ωB97X-D3(BJ) predicts that the product complex of the gas-phase protolysis Ta((CH3)3CN)(N(CH3)2)3 + N2H4 → Ta((CH3)3CN)(N(CH3)2)2(NH2NH) + HN(CH3)2 (singlet state) has a r(Ta–N) of the scissile bond of 2.44 angstrom, a bond order (Mayer) of the Ta–N bond broken on going from reactants to products of 0.27, a r(H–N) of the scissile bond of 2.74 angstrom, a bond order (Mayer) of the H–N bond broken on going from reactants to products of 0.00, a Ta-N internuclear distance for the bond formed in going from reactants to products of 2.09 angstrom and a Ta-N Mayer bond order (bond formed by the reaction) of 1.20.